{"formula": "Ag2HgGeSe2S2", "sg": "C2, No. 5", "case": "lead at the selenium position", "xc": "r2SCAN+rVV10, against HSE06's band edges", "defect's donor level, below the conduction-band bottom [eV]": 0.75, "defect's deepest level, from the nearer band edge [eV]": 0.33, "peak of the defect's emission [eV]": 0.34, "defect's classical barrier to capture [eV]": 0.09}
{"formula": "strontium orthostannate", "sg": "Cmce, No. 64", "case": "copper in an interstitial position", "xc": "r2SCAN, against HSE06's band edges", "defect's donor level, below the conduction-band bottom [eV]": 0.22, "defect's acceptor level, above the valence-band top [eV]": 4.38, "defect's deepest level, from the nearer band edge [eV]": 1.82}
{"formula": "Ba3SrTi4O12", "sg": "I4mm, No. 107", "case": "vanadium at the titanium position", "xc": "r2SCAN, against HSE06's band edges", "defect's donor level, below the conduction-band bottom [eV]": 1.04, "defect's acceptor level, above the valence-band top [eV]": 2.56, "defect's deepest level, from the nearer band edge [eV]": 1.04}
{"formula": "CuCd2GaSe4", "sg": "I-42m", "case": "interstitial Na", "xc": "a hydrogen-like model (on r2SCAN+rVV10's band mass)", "remark": "a hydrogen-like estimate", "defect's donor level, below the conduction-band bottom [eV]": 0.01, "defect's deepest level, from the nearer band edge [eV]": 0.01}
{"formula": "silicon diselenide", "sg": "Ibam, No. 72", "case": "chromium at the silicon position", "xc": "r2SCAN+rVV10, against HSE06's band edges", "defect's donor level, below the conduction-band bottom [eV]": 2.31, "defect's acceptor level, above the valence-band top [eV]": 1.19, "defect's deepest level, from the nearer band edge [eV]": 1.19}
{"formula": "Ga4TiO8", "sg": "C2/m, No. 12", "case": "hydrogen in an interstitial position", "xc": "r2SCAN, against HSE06's band edges", "defect's donor level, below the conduction-band bottom [eV]": 0.78, "defect's deepest level, from the nearer band edge [eV]": 0.78, "formation energy of interstitial H⁺ at the valence-band top, from H2 gas [eV]": -2.52}
{"formula": "Cu2HgIn2S5", "sg": "Cm, No. 8", "case": "tin at the copper position", "xc": "a hydrogen-like model (on r2SCAN's band mass)", "remark": "a hydrogen-like estimate", "defect's donor level, below the conduction-band bottom [eV]": 0.01}
{"formula": "Zn3BeSe4", "sg": "P-43m, No. 215", "case": "thallium at the zinc position", "xc": "r2SCAN, against HSE06's band edges", "defect's donor level, below the conduction-band bottom [eV]": 1.12, "defect's acceptor level, above the valence-band top [eV]": 2.30, "defect's deepest level, from the nearer band edge [eV]": 1.12}
{"formula": "Mg4ZnSe5", "sg": "R3m", "case": "Sn on Se's site", "xc": "r2SCAN+rVV10, against HSE06's band edges", "defect's donor level, below the conduction-band bottom [eV]": 1.19, "defect's acceptor level, above the valence-band top [eV]": 2.15, "defect's deepest level, from the nearer band edge [eV]": 1.45}
{"formula": "yttrium gallium garnet (Y3Ga5O12)", "case": "interstitial oxygen", "xc": "r2SCAN, against HSE06's band edges", "defect's donor level, below the conduction-band bottom [eV]": 4.17, "defect's acceptor level, above the valence-band top [eV]": 3.37, "defect's deepest level, from the nearer band edge [eV]": 1.98}
{"formula": "Sc2TiO5", "sg": "Cmc21, No. 36", "case": "vanadium at the scandium position", "xc": "r2SCAN, against HSE06's band edges", "defect's donor level, below the conduction-band bottom [eV]": 1.78, "defect's deepest level, from the nearer band edge [eV]": 2.35}
{"formula": "Cu2ZnGeTeS3", "sg": "Cm, No. 8", "case": "molybdenum at the copper position", "xc": "r2SCAN, against HSE06's band edges", "defect's donor level, below the conduction-band bottom [eV]": 0.36, "defect's acceptor level, above the valence-band top [eV]": 1.00, "defect's deepest level, from the nearer band edge [eV]": 0.44, "peak of the defect's emission [eV]": 0.43, "defect's classical barrier to capture [eV]": 0.17}
{"formula": "c-boron nitride", "case": "manganese at the boron position", "xc": "r2SCAN, against HSE06's band edges", "defect's donor level, below the conduction-band bottom [eV]": 3.46, "defect's acceptor level, above the valence-band top [eV]": 3.47, "defect's deepest level, from the nearer band edge [eV]": 2.34}
{"formula": "hexagonal La2O3", "sg": "P-3m1", "case": "interstitial N", "xc": "r2SCAN, against HSE06's band edges", "defect's donor level, below the conduction-band bottom [eV]": 3.16, "defect's acceptor level, above the valence-band top [eV]": 2.47, "defect's deepest level, from the nearer band edge [eV]": 2.47}
{"formula": "Ga4Sb3As", "sg": "P-43m", "case": "interstitial Zn", "xc": "r2SCAN+rVV10, against HSE06's band edges", "defect's donor level, below the conduction-band bottom [eV]": 0.23, "defect's deepest level, from the nearer band edge [eV]": 0.23}
{"formula": "Ba3SnO4", "sg": "Pmn21, No. 31", "case": "cesium at the barium position", "xc": "r2SCAN, against HSE06's band edges", "defect's donor level, below the conduction-band bottom [eV]": 2.16, "defect's acceptor level, above the valence-band top [eV]": 0.86, "defect's deepest level, from the nearer band edge [eV]": 0.86}